{"compound": "Y3CuAg2In3", "space_group": "P-62m", "method": "GGA-PBEsol", "cell volume per atom [Å³ per atom]": 21.6}
{"compound": "BP with 35% BAs, doped with 10^18.5 cm⁻³ Mg, grown at 700 °C with anion share 0 and 10^−1 bar of hydrogen, annealed at 600 °C", "method": "VASP (PBEsol with hybrid band edges)", "log10 of the p-type carrier density in 1/cm³": 15.02, "acceptor depth [eV]": 0.160, "log10 of the compensating charge concentration in cm⁻³": 18.02, "supersaturation Δμ [eV]": 3.39}
{"compound": "CaLaSi", "space_group": "P63/mmc", "method": "r²SCAN", "mass per unit volume [g cm⁻³]": 4.25, "decomposition energy (negative if stable) [meV atom⁻¹]": 136, "atomization energy per atom [eV per atom]": 4.05, "DOS at the Fermi level [per eV per atom]": 0.64}
{"compound": "Ru: the Ru(0001) surface with 1 F and 2 H added, structure c3e114", "method": "r²SCAN", "net change in energy since the start [eV]": -3.56}
{"compound": "4H-SiC, doped with 10^18.1 cm⁻³ Al, grown at 1500 °C with anion share 1", "method": "HSE06 defect energies in mass action", "log10 of the p-type carrier density in 1/cm³": 17.12, "log10 of the compensating charge concentration in cm⁻³": 12.05, "supersaturation Δμ [eV]": -0.793}
{"compound": "TbNi3CuIn", "space_group": "R3m, #160", "method": "r²SCAN", "formation energy per atom [eV per atom]": -0.35}
{"compound": "TlSe-type In0.5Ga0.5Te", "space_group": "I4/mcm, #140", "method": "r2SCAN+rVV10", "net spin moment [μB per atom]": 0.00}
{"compound": "HO–Si–NH–Si–OH surface dimer", "method": "Quantum ESPRESSO (PBE, equivalent core)", "O 1s binding energy shift [eV]": -0.29, "N 1s binding energy shift [eV]": -0.55, "Si 2p core-level shift of the left atom [eV]": 1.40, "Si 2p chemical shift for the right-hand atom [eV]": 1.67}
{"compound": "π-YBO3", "method": "DD-r2SCANH with spin-orbit coupling", "calculated band gap [eV]": 8.78}
{"compound": "AgBiI4", "space_group": "P2/m", "method": "r2SCAN+rVV10", "barrier height for layer gliding [meV/Å^2]": 1.41}
{"compound": "Na2Lu8Au9", "space_group": "I4/mmm, #139", "method": "r2SCAN+rVV10", "mass per unit volume [g cm⁻³]": 12.86, "decomposition energy (negative if stable) [meV atom⁻¹]": 28, "atomization energy per atom [eV per atom]": 4.66, "DOS at the Fermi level [per eV per atom]": 0.43}
{"compound": "Pu3Mg4Ni4", "space_group": "Immm", "method": "r²SCAN", "mass per unit volume [g cm⁻³]": 7.94, "decomposition energy (negative if stable) [meV atom⁻¹]": 61, "atomization energy per atom [eV per atom]": 3.32, "DOS at the Fermi level [per eV per atom]": 1.08}
{"compound": "ThCu2Sn", "space_group": "P63/mmc", "method": "r²SCAN", "cell volume per atom [Å³ per atom]": 19.9}
{"compound": "PrRhSi", "space_group": "P213, #198", "method": "r²SCAN", "mass per unit volume [g cm⁻³]": 7.08, "decomposition energy (negative if stable) [meV atom⁻¹]": -13, "DOS at the Fermi level [per eV per atom]": 0.29}
{"compound": "RbAcSbH", "space_group": "P4/nmm, #129", "method": "r2SCAN+rVV10", "formation energy per atom [eV per atom]": -0.77}
{"compound": "TaW2B4", "space_group": "Immm", "method": "r²SCAN", "formation energy per atom [eV per atom]": -0.51}